Calculations on PbCl4 (I-42m) (at 4.5 GPa) with HSE06+D3 yield a lattice parameter a of 4.961 Å, a cell parameter along the c axis of 10.23 Å, a mass density of 4.602 g/cc, an average nearest-neighbor distance of 2.359 Å, a minimum first-shell distance around Cl of 2.359 Å and a d_max from Cl to its first coordination shell of 2.359 Å. With r2SCAN, we obtain for Ba4GeP (P4/mmm) a lattice parameter a of 5.558 Å, a cell parameter along the c axis of 7.838 Å, a mass density of 4.479 g/cc, an average nearest-neighbor distance of 3.381 Å, a minimum first-shell distance around P of 3.371 Å and a d_max from P to its first coordination shell of 3.371 Å. With r2SCAN+D3(BJ), we obtain for ZrGeS3Se (Cmc21) a lattice parameter a of 3.624 Å, a unit cell dimension b of 14.29 Å, a cell parameter along the c axis of 10.36 Å, a mass density of 4.197 g/cc, an average nearest-neighbor distance of 2.317 Å and a mean nearest-neighbour (NN) distance of germanium for a coordination number of 3 of 2.382 Å. Calculations on La2Rh2Ag (P2/m) (+1.2% biaxial strain in the (001) plane) with r2SCAN yield a lattice parameter a of 4.074 Å, a unit cell dimension b of 3.927 Å, a cell parameter along the c axis of 7.774 Å, a mass density of 8.179 g/cc, an average nearest-neighbor distance of 2.795 Å and a minimum first-shell distance around La of 2.890 Å.